[r²SCAN+rVV10] bare Rh(111), surface Rh atom (bonded to 9 Rh, and to Si of the adsorbate; 0.1 Å above the adsorbate-free surface's top heavy atom; one of 2 alike) beside reacted SiH2 (split into SiH (on Rh) and H (on Rh)), coverage 1.01 per nm² (remark: other products may be lower): shortest bond length Rh-Rh = 2.62 Å, longest bond length Rh-Rh = 2.82 Å, bond length Rh-Si (to the adsorbate) = 2.28 Å